Simulation summary

At the r2SCAN+rVV10 level, the reaction O-H* + HfCp2Cl2 → O-Hf(C5H5)Cl2* + CpH (HfCp2Cl2 = dichlorobis(cyclopentadienyl)hafnium) at a full inhibitor layer of acetic acid (bound by AcOH + OH* → C2H3O2* + H2O; 3.4 per nm²), less one molecule per cell, on amorphous SiO$_2$ with 4.1 OH per 100 Å² of surface (1.45 nm² surface unit cell) (remark: not checked against measurements; one patch of a glass that a learned potential made; the slab has a lower form) shows a transition-state level, with the zero of energy at the separated reactants of 0.83 eV, a barrier height measured from the adsorbed state of 1.78 eV, an increase in TS energy caused by the inhibitor, relative to the uninhibited surface, each at its best site of 0.76 eV, an energy of the adsorbed products relative to the separated reactants of -0.52 eV and an E(separated products) − E(separated reactants) of -0.06 eV.

According to B2GP-PLYP-D3(BJ)//ωB97X-D3(BJ), the gas-phase dissociative ionization e⁻ + CF2ClI → CF2I⁺ + Cl + 2 e⁻ (remark: this method's mean absolute error is over its lab check's limit) has a thermochemical threshold at 0 K of 11.35 eV.